First-principles data

β-Si3N4(0001) with respective NH2 and NH surface densities of 6.0 and 6.0 nm⁻², reaction N-H* + TiBr4 → N-TiBr3* + HBr (first ligand exchange), 1.50 nm² supercell
functional: HSE06-D3(BJ)//r²SCAN+rVV10
remark: not checked against measurements
adsorption energy E_ads of the reactant (negative = exothermic): -1.24 eV
energy of reaction ΔE_r (reactants and products both separated): -0.32 eV
reaction energy ΔE from non-interacting reactants to adsorbed products, desorption not included: -0.53 eV
energy required to desorb the gaseous product: 0.21 eV